{"formula": "hcp Hf", "sg": "P63/mmc", "case": "Sc substituting for Hf, 1 in 36", "xc": "PBEsol", "unit cell dimension a [Å]": 3.157, "length of lattice vector c [Å]": 4.993, "mean dopant-site bond length (CN = 12) [Å]": 3.132, "relative change in volume per atom [%]": 0.086}
{"formula": "NbS2Cl2", "sg": "C2/m", "case": "neutral S-site vacancy (site 1 of 2), supercell size: 30 atoms", "xc": "PBE+D3(BJ)", "largest displacement magnitude among host-lattice atoms [Å]": 1.086}
{"formula": "α-quartz SiO2", "sg": "P3221", "case": "(0001) surface, 7.3 Å film", "xc": "PBEsol", "E_vac − E_CBM [eV]": 4.87, "experiment": "SiO2 (amorphous): electron affinity = 0.9 eV (300 K, approximate)"}
{"formula": "PtZrS2Se2", "case": "I-for-S substitution (next to 1 Pt and 2 Zr) in a sheet, x_I = 8.33%", "xc": "LDA", "remark": "doubtful", "IP [eV]": 5.64}
{"formula": "Cu3Ni", "sg": "Pm-3m", "case": "(111) surface, 8.2 Å film", "xc": "r2SCAN", "E_vac − EF [eV]": 4.86}
{"formula": "potassium cadmium antimonide KCdSb", "sg": "P4/nmm", "case": "(100) surface plane, slab thickness = 19.2 Å", "xc": "r2SCAN", "surface energy per unit area [J/m2]": 0.35}
{"formula": "Y2Ca2CAs2", "sg": "P-6m2", "xc": "PBEsol", "Voigt–Reuss–Hill shear modulus [GPa]": 24.96, "E_Hill [GPa]": 66.01, "elastic stiffness coefficient c11 [GPa]": 94.79, "elastic stiffness coefficient c12 [GPa]": 63.30, "elastic stiffness coefficient c13 [GPa]": 31.18, "elastic stiffness coefficient c33 [GPa]": 117.1}
{"formula": "B2 CoFe", "sg": "Pm-3m", "case": "(110) surface, 11.9 Å film", "xc": "PBEsol", "magnetization M [μB per atom]": 2.26}
{"formula": "bismuth tantalum selenide BiTaSe4", "sg": "Cm", "case": "nanosheet, 2L", "xc": "PBE", "theoretical energy gap [eV]": 0.00}
{"formula": "Mg4GeSiO8", "sg": "I-4", "case": "neutral O-site vacancy (next to 1 Si), supercell size: 28 atoms", "xc": "PBEsol", "theoretical widest band gap in the vicinity of the Fermi level [eV]": 2.556, "theoretical energy separation between the highest filled and lowest empty states [eV]": 2.556}
{"formula": "magnesium scandium gallium oxide Mg2ScGa3O8", "sg": "Cm", "case": "Al-for-Ga substitution (site 3 of 3), 1 of 6 replaced", "xc": "LDA", "remark": "doubtful: it includes the strain energy of another functional's geometry", "substitution energy [eV]": -3.12}
{"formula": "NbSiC2", "sg": "P3m1", "case": "Ga-for-Si substitution (site 2 of 2), x_Ga = 12.5%", "xc": "LDA", "electronic density of states near the Fermi level (within about 0.4 eV) [states/eV per atom]": 0.237}
{"formula": "W4BO", "sg": "I-4m2", "xc": "PBE", "unit cell dimension a [Å]": 4.355, "length of lattice vector c [Å]": 8.040, "calculated density [g/cm³]": 16.60, "⟨dNN⟩ [Å]": 2.173, "shortest nearest-neighbor distance [Å]": 2.163}
{"formula": "zirconium aluminum carbide Zr5Al2C3", "sg": "C2/m", "case": "B-for-C substitution (site 2 of 2), 1 of 9 replaced", "xc": "SevenNet-0 (machine-learned potential)", "substitution energy [eV]": 0.94}
{"formula": "D03 AlFe3", "case": "Sn-for-Al substitution, x_Sn = 25%", "xc": "r2SCAN", "electronic density of states near the Fermi level (within about 0.4 eV) [states/eV per atom]": 0.739, "degree of spin polarisation around EF [%]": -54.24, "net spin magnetization integrated over the cell [μ_B]": 28.82, "max. atomic spin moment ms [μ_B]": 2.630}
{"formula": "intermetallic La2Zn17", "sg": "R-3m", "case": "Ca-for-La substitution, 1 of 4 replaced", "xc": "r2SCAN", "substitution energy [eV]": 0.94}
{"formula": "CuZnS2", "sg": "P3m1", "xc": "PET-OMat-S (machine-learned potential)", "formation energy per atom [eV/atom]": -0.46}
{"formula": "hafnium titanium tin sulfide Hf4TiSnS12", "sg": "P-1", "case": "nanosheet, number of layers: 1", "xc": "r2SCAN+D3(BJ)", "E_vac − E_CBM [eV]": 5.84}
{"formula": "PtTe", "sg": "R-3m", "case": "sheet, 4 layers", "xc": "LDA", "electronic density of states near the Fermi level (within about 0.2 eV) [states/eV per atom]": 0.488}
{"formula": "NbBiS2Se2", "sg": "Pm", "case": "nanosheet, number of layers: 1", "xc": "LDA", "E_vac − E_CBM [eV]": 5.51}
{"formula": "defect chalcopyrite Ga2ZnSe4", "xc": "PBEsol", "average ε∞": 8.025, "mean long-wavelength refractive index": 2.833}
{"formula": "ordered Hf0.8Zr0.2N (010) surface", "sg": "Immm", "case": "slab thickness = 9.0 Å", "xc": "r2SCAN", "⟨dNN⟩ [Å]": 2.180, "z_max − z_min of the slab's atomic positions [Å]": 6.935, "shortest nearest-neighbor distance [Å]": 2.095}
{"formula": "tungsten sulfide WS2", "case": "neutral S antisite on the W site in a sheet, supercell size: 36 atoms", "xc": "HSE06", "IP [eV]": 5.57}
{"formula": "D019 AlZr3 (0001) surface", "case": "slab thickness = 5.0 Å", "xc": "EAM (force field)", "surface energy per unit area [J/m2]": 1.21}